| Formula | Symmetry | Case | Functional | Remark | Result |
|---|---|---|---|---|---|
| double perovskite Sr2NiUO6 (001) | - | 2 O termination above NiU and, on the other side, Sr2O2 termination above 2 O | r2SCAN+U | - | mean specific surface energy 1.11 J/m^2; occupied surface-state level above the bulk VBM 0.30 eV; unoccupied surface-state position below the conduction band edge 0.31 eV; mean surface stress (fxx + fyy)/2 (tension positive) 1.8 N/m |
| TeSe2 | R-3m | interstitial Te | DD-RSH-CAM | further charges may be stable | E(4+/3+) - E_VBM 0.32 eV; E_CBM - E(4+/3+) 0.02 eV; E(3+/2+) - E_VBM 0.34 eV; E_CBM - E(3+/2+) 0.00 eV; E(2+/+) - E_VBM 0.34 eV; E_CBM - E(2+/+) 0.00 eV |